DFT results

Task: estimate the r2SCAN-D4/SMD//B3LYP-D4 result for the aqueous reaction H2O + SiH(SiH3)(OSiH3)2 → Si(OH)(SiH3)(OSiH3)2 + H2 (undissociated molecules at 1 mol/L in pure water, no explicit solvent) (remark: checked against only a few measurements).
Answer: ΔG of reaction (25 °C) -97.6 kJ mol⁻¹